crystal & case & method & remark & result \\
\hline
polar orthorhombic (Pca21) Hf$_{0.5}$Zr$_{0.5}$O$_{2}$ with Ce on 6.25% of the cation sites & (001)-oriented film at -1% biaxial strain, single Hf$_{15}$Zr$_{15}$Ce$_{2}$O$_{64}$ special quasirandom structure & GGA-PBEsol & not checked against measurements & mean static relative permittivity at constant strain 24.6; low-frequency dielectric constant along the growth direction at constant strain 26.0; direction-averaged optical permittivity 5.50; κ along the long axis a (static, fixed strain) 21.5; ε$_{22}$(0), electronic plus ionic, at fixed strain 26.3; static dielectric constant along the polar c axis at fixed strain 26.0 \\
polar orthorhombic ZrO$_{2}$ (space group 29) with cation-site Zn at 3.12% and compensating O vacancies on 1.56% of the O sublattice & (111)-oriented film at -2% biaxial strain, single Zr$_{31}$ZnO$_{63}$ special quasirandom structure & r²SCAN & not checked against measurements & mean static relative permittivity at constant strain 24.9; low-frequency dielectric constant along the growth direction at constant strain 26.4; direction-averaged optical permittivity 4.99; κ along the long axis a (static, fixed strain) 20.7; ε$_{22}$(0), electronic plus ionic, at fixed strain 25.6; static dielectric constant along the polar c axis at fixed strain 28.4 \\
polar orthorhombic ZrO$_{2}$ (space group 29) with cation-site Bi at 6.25% and compensating O vacancies on 1.56% of the O sublattice & fully relaxed, single Zr$_{30}$Bi$_{2}$O$_{63}$ SQS & GGA-PBEsol & - & mean static relative permittivity at constant strain 27.4; κ along the long axis a (static, fixed strain) 23.6; ε$_{22}$(0), electronic plus ionic, at fixed strain 29.1; static dielectric constant along the polar c axis at fixed strain 29.4 \\
polar orthorhombic HfO$_{2}$ (space group 29) with cation-site Cd at 3.12% and compensating O vacancies on 1.56% of the O sublattice & fully relaxed, single Hf$_{31}$CdO$_{63}$ SQS & HSE & - & mean static relative permittivity at constant strain 20.7; κ along the long axis a (static, fixed strain) 18.4; ε$_{22}$(0), electronic plus ionic, at fixed strain 21.9; static dielectric constant along the polar c axis at fixed strain 21.7 \\
P21/c HfO$_{2}$ co-doped with 6.25% La and 6.25% Al on the cation sublattice, charge-compensated by vacancies on 3.12% of O sites & fully relaxed, single Hf$_{28}$La$_{2}$Al$_{2}$O$_{62}$ SQS & r2SCAN+rVV10 & linear only in small fields & mean static relative permittivity at constant strain 20.8; lowest principal low-frequency permittivity at constant strain, electronic plus ionic 16.6; middle principal static relative permittivity at fixed strain 19.7; largest eigenvalue of the static dielectric tensor at fixed strain 26.2 \\
polar orthorhombic ZrO$_{2}$ (space group 29) with cation-site Ga at 12.5% and compensating O vacancies on 3.12% of the O sublattice & (001)-oriented film at 0% biaxial strain, single Zr$_{28}$Ga$_{4}$O$_{62}$ special quasirandom structure & GGA-PBEsol & not checked against measurements; the polar phase is strongly distorted; linear only in small fields & mean static relative permittivity at constant strain 35.8; low-frequency dielectric constant along the growth direction at constant strain 52.8; κ along the long axis a (static, fixed strain) 21.6; ε$_{22}$(0), electronic plus ionic, at fixed strain 33.2; static dielectric constant along the polar c axis at fixed strain 52.8 \\
P21/c ZrO$_{2}$ with 12.5% of the cations replaced by La and 12.5% by Nb & fully relaxed, single Zr$_{24}$La$_{4}$Nb$_{4}$O$_{64}$ SQS & GGA-PBEsol & - & mean static relative permittivity at constant strain 24.3; lowest principal low-frequency permittivity at constant strain, electronic plus ionic 19.0; middle principal static relative permittivity at fixed strain 25.5; largest eigenvalue of the static dielectric tensor at fixed strain 28.4 \\
perovskite KNbO3 & (001) film at -1% biaxial strain, space group P4mm, pseudocubic axes a ≤ b, single domain at 0 K and fixed strain & LDA & the same calculation in r2SCAN+rVV10 missed its lab check; functionals give different space groups; the cell is polar, so this may be a frozen ferroelectric's response & orientationally averaged static dielectric constant 900; static relative permittivity along the film normal 26.1; a-axis static dielectric constant 1340; static dielectric constant along b 1340; static k value in the c direction 26.1 \\
tetragonal (P42/nmc) HfO2 with Ba on 3.12% of the cation sites and compensating vacancies on 1.56% of the O sites & clamped to the polar phase's (001) plane at +1% biaxial strain, in its own lowest orientation, one quasi-random Hf31BaO63 cell & GGA-PBEsol & the same calculation in r2SCAN+rVV10 missed its lab check; the tetragonal cell is distorted, and is tetragonal only on average & mean static relative permittivity at constant strain 35.6; static κ normal to the film at fixed strain, in-plane fourfold axis 40.2; lowest principal low-frequency permittivity at constant strain, electronic plus ionic 26.1; middle principal static relative permittivity at fixed strain 34.5; largest eigenvalue of the static dielectric tensor at fixed strain 46.3 \\
perovskite-type BaZrO$_{3}$ & (110) film at +2% biaxial strain, space group Ibam, pseudocubic axes a ≤ b, single domain at 0 K and fixed strain & LDA & not checked against measurements & orientationally averaged static dielectric constant 60.0; static relative permittivity along the film normal 46.9; a-axis static dielectric constant 54.2; static dielectric constant along b 55.5; static k value in the c direction 70.3 \\
monoclinic P21/c Hf$_{0.5}$Zr$_{0.5}$O$_{2}$ doped with 6.25% Ge on the cation sites & in-plane cell vectors of the polar phase's (111) plane scaled by 0% biaxial strain, own orientation of lowest energy, one special quasi-random Hf$_{15}$Zr$_{15}$Ge$_{2}$O$_{64}$ cell & LDA & not checked against measurements; the monoclinic phase is strongly distorted & mean static relative permittivity at constant strain 24.5; low-frequency clamped dielectric constant normal to the film, long axis at about 55° and twofold axis at about 55° to the normal, normal within its acute angle 21.5; direction-averaged optical permittivity 5.11; lowest principal low-frequency permittivity at constant strain, electronic plus ionic 16.7; middle principal static relative permittivity at fixed strain 23.1; largest eigenvalue of the static dielectric tensor at fixed strain 33.8 \\
tetragonal (P42/nmc) Hf0.5Zr0.5O2 with Yb on 6.25% of the cation sites and compensating vacancies on 1.56% of the O sites & stress-free, one quasi-random Hf15Zr15Yb2O63 cell & r2SCAN+rVV10 & this method missed its lab check & mean static relative permittivity at constant strain 46.4; lowest principal low-frequency permittivity at constant strain, electronic plus ionic 20.2; middle principal static relative permittivity at fixed strain 54.1; largest eigenvalue of the static dielectric tensor at fixed strain 64.8 \\
polar orthorhombic Hf$_{0.5}$Zr$_{0.5}$O$_{2}$ (space group 29) with cation-site Y at 6.25% and compensating O vacancies on 1.56% of the O sublattice & (001)-oriented film at 0% biaxial strain, single Hf$_{15}$Zr$_{15}$Y$_{2}$O$_{63}$ special quasirandom structure & r²SCAN & not checked against measurements & mean static relative permittivity at constant strain 23.6; low-frequency dielectric constant along the growth direction at constant strain 25.3; direction-averaged optical permittivity 4.79; κ along the long axis a (static, fixed strain) 20.3; ε$_{22}$(0), electronic plus ionic, at fixed strain 25.0; static dielectric constant along the polar c axis at fixed strain 25.3 \\
Ca-doped SrTiO$_{3}$ perovskite (4 Ca replacing Sr per 8 f.u.) & one quasi-random cell, (001) film at +3% biaxial strain, space group Pm, pseudocubic axes a ≤ b, single domain at 0 K and fixed strain & r2SCAN+rVV10 with PBEsol's Born charges and ε∞ & this method missed its lab check; the perovskite cell's tilts and polarity may come from its cation order; for one orientation of the dopants; the cell is polar, so this may be a frozen ferroelectric's response; omits the quantum motion that keeps real SrTiO3 non-polar & orientationally averaged static dielectric constant 43.4; static relative permittivity along the film normal 46.9; a-axis static dielectric constant 28.7; static dielectric constant along b 54.4; static k value in the c direction 46.9 \\
tetragonal (P42/nmc) Hf0.5Zr0.5O2 with Ga on 6.25% of the cation sites and compensating vacancies on 1.56% of the O sites & clamped to the polar phase's (111) plane at +2% biaxial strain, in its own lowest orientation, one quasi-random Hf15Zr15Ga2O63 cell & GGA-PBEsol & the same calculation in r2SCAN+rVV10 missed its lab check; the tetragonal cell is distorted, and is tetragonal only on average & mean static relative permittivity at constant strain 42.7; static ε$_{zz}$ at fixed strain, z along the film normal and the fourfold axis at about 55° to z 38.4; lowest principal low-frequency permittivity at constant strain, electronic plus ionic 19.6; middle principal static relative permittivity at fixed strain 46.1; largest eigenvalue of the static dielectric tensor at fixed strain 62.4 \\
P21/c HfO$_{2}$ with 9.38% of the cations replaced by Mg, charge-balanced by O vacancies at 4.69% site concentration & fully relaxed, single Hf$_{29}$Mg$_{3}$O$_{61}$ SQS & HSE & - & mean static relative permittivity at constant strain 16.0; lowest principal low-frequency permittivity at constant strain, electronic plus ionic 14.1; middle principal static relative permittivity at fixed strain 16.6; largest eigenvalue of the static dielectric tensor at fixed strain 17.2 \\
Ba-doped SrTiO$_{3}$ perovskite (1 Ba replacing Sr per 4 f.u.) & (110) film clamped to the lattice of SrRuO3, space group Pm, pseudocubic axes a ≤ b, single domain at 0 K and fixed strain & GGA-PBEsol & the same calculation in r2SCAN+rVV10 missed its lab check; functionals disagree over twofold along one direction; functionals give different space groups; for one orientation of the dopants; the cell is polar, so this may be a frozen ferroelectric's response; omits the quantum motion that keeps real SrTiO3 non-polar & orientationally averaged static dielectric constant 252; static relative permittivity along the film normal 108; a-axis static dielectric constant 132; static dielectric constant along b 132; static k value in the c direction 492 \\
Ce-doped t-Hf$_{0.5}$Zr$_{0.5}$O$_{2}$ (P42/nmc, 3.12% Ce on cation sites) & fully relaxed, single Zr$_{16}$Hf$_{15}$CeO$_{64}$ SQS & HSE & the same calculation in r2SCAN+rVV10 missed its lab check; functionals disagree widely & mean static relative permittivity at constant strain 62.8; lowest principal low-frequency permittivity at constant strain, electronic plus ionic 18.4; middle principal static relative permittivity at fixed strain 83.6; largest eigenvalue of the static dielectric tensor at fixed strain 86.5 \\
P21/c ZrO$_{2}$ with 6.25% of the cations replaced by La, charge-balanced by O vacancies at 1.56% site concentration & in-plane cell vectors of the polar phase's (111) plane scaled by +3% biaxial strain, own orientation of lowest energy, one special quasi-random Zr$_{30}$La$_{2}$O$_{63}$ cell & LDA & not checked against measurements & mean static relative permittivity at constant strain 21.7; static κ normal to the film at fixed strain, with the long axis about 55° and the 2-fold axis about 55° off the film normal and the normal in the obtuse angle 21.5; direction-averaged optical permittivity 5.40; lowest principal low-frequency permittivity at constant strain, electronic plus ionic 18.3; middle principal static relative permittivity at fixed strain 22.3; largest eigenvalue of the static dielectric tensor at fixed strain 24.4 \\
polar orthorhombic (space group No. 29) Hf$_{0.5}$Zr$_{0.5}$O$_{2}$ with Sn on 6.25% of cation sites and uncompensated V_O on 3.12% of the O sublattice & fully relaxed, single Hf$_{15}$Zr$_{15}$Sn$_{2}$O$_{62}$ SQS & r2SCAN+rVV10 & not checked against measurements & mean static relative permittivity at constant strain 23.9; direction-averaged optical permittivity 5.07; κ along the long axis a (static, fixed strain) 21.2; ε$_{22}$(0), electronic plus ionic, at fixed strain 25.2; static dielectric constant along the polar c axis at fixed strain 25.3 \\
P21/c HfO$_{2}$ with 6.25% of the cations replaced by Al and 6.25% by Ta & fully relaxed, single Hf$_{28}$Al$_{2}$Ta$_{2}$O$_{64}$ SQS & HSE & - & mean static relative permittivity at constant strain 17.7; lowest principal low-frequency permittivity at constant strain, electronic plus ionic 15.0; middle principal static relative permittivity at fixed strain 18.3; largest eigenvalue of the static dielectric tensor at fixed strain 19.9 \\
rutile TiO2 with 1 Si for Ti in 8 formula units & (110) film at +2% biaxial strain, space group P1, the ideal rutile cell's axes a ≤ b, single domain at 0 K and fixed strain & GGA-PBEsol & the same calculation in r2SCAN+rVV10 missed its lab check; functionals disagree on how polar it is; for one orientation of the dopants; the cell is polar, so this may be a frozen ferroelectric's response; undoped rutile TiO2 comes out much too soft & orientationally averaged static dielectric constant 210; static relative permittivity along the film normal 86.0; a-axis static dielectric constant 95.3; static dielectric constant along b 110; static k value in the c direction 426 \\
polar orthorhombic Hf$_{0.5}$Zr$_{0.5}$O$_{2}$ (space group 29) with cation-site Ca at 3.12% and compensating O vacancies on 1.56% of the O sublattice & (001)-oriented film at 0% biaxial strain, single Zr$_{16}$Hf$_{15}$CaO$_{63}$ special quasirandom structure & LDA & not checked against measurements & mean static relative permittivity at constant strain 22.9; low-frequency dielectric constant along the growth direction at constant strain 24.2; direction-averaged optical permittivity 5.26; κ along the long axis a (static, fixed strain) 20.0; ε$_{22}$(0), electronic plus ionic, at fixed strain 24.5; static dielectric constant along the polar c axis at fixed strain 24.2 \\
tetragonal (P42/nmc) Hf0.5Zr0.5O2 with Ti on 6.25% of the cation sites & clamped to the polar phase's (001) plane at -2% biaxial strain, in its own lowest orientation, one quasi-random Hf15Zr15Ti2O64 cell & LDA & the same calculation in r2SCAN+rVV10 missed its lab check; functionals disagree widely & mean static relative permittivity at constant strain 40.0; static κ normal to the film at fixed strain, in-plane fourfold axis 50.8; lowest principal low-frequency permittivity at constant strain, electronic plus ionic 20.9; middle principal static relative permittivity at fixed strain 44.2; largest eigenvalue of the static dielectric tensor at fixed strain 55.0 \\